Calculated properties

| crystal | space group | system | functional | surface energy σ [J m⁻²] |
|---|---|---|---|---|
| GdCoSi$_{2}$(110) | Cmcm | Gd termination above Si | DFT (r2SCAN) | 1.6 |